Simulation summary

Within MACE-MPA-0 (machine-learned potential), 4H-germanium carbide (-1% biaxial strain parallel to (0001)) is found to have a strain energy E$_s$ of 3.342 meV/atom and a mean in-plane stress σ$_∥$ (positive = tensile) of -4.330 GPa.